Ca2FeZnN (P4/mmm); DFT (r2SCAN); electric field gradient Vzz at Zn -1.34 ×10²¹ V/m²; ηQ(Zn) 0.00; magnitude of e²qQ/h at the Zn site 3.94 MHz; maximum zinc nuclear quadrupole resonance (NQR) frequency 1.18 MHz; electric field gradient Vzz at N -1.05 ×10²¹ V/m²; ηQ(N) 0.00
Y2Pd3CuGa4 (P-4m2); DFT (r2SCAN); occupation n_4s per Ga atom 1.2; DOS-weighted average of E − EF over occupied Ga 4s states -6.76 eV; occupation n_4p per Ga atom 2.3; DOS-weighted average of E − EF over occupied Ga 4p states -2.88 eV
Na4CuAuP2 (C2/m); DFT (r2SCAN); me* at 7° from c 0.099 m_0; me* (7° from a*) 0.81 m_0; electron effective mass along b 0.86 m_0
Pr2ReC2 (Pnma); DFT (r2SCAN); ΔHf -0.4 eV/atom
TlMnSnCl5 (C2/c); r²SCAN+U+rVV10; Mn-site μ_spin magnitude (incl. SOC) 4.33 μB
TiCoRuSn (F-43m); DFT (r2SCAN); imaginary dielectric function ε2 (interband only) at 0.5 eV 30; imaginary dielectric function ε2 (interband only) at 0.75 eV 16; imaginary dielectric function ε2 (interband only) at 1 eV 8.5; imaginary dielectric function ε2 (interband only) at 1.25 eV 16; imaginary dielectric function ε2 (interband only) at 1.5 eV 19; imaginary dielectric function ε2 (interband only) at 2 eV 12
TlPu2Cl6 (P-31m); r²SCAN+rVV10; Pu-site μ_spin magnitude (incl. SOC) 4.93 μB; total spin moment M_spin with spin–orbit coupling (SOC) 10.71 μB per formula unit
TeSO4 (Cc); hybrid DFT (HSE06); computed Eg (direct) 4.55 eV; computed E_gap with SO coupling 4.03 eV; computed lowest direct bandgap including spin-orbit interaction 4.39 eV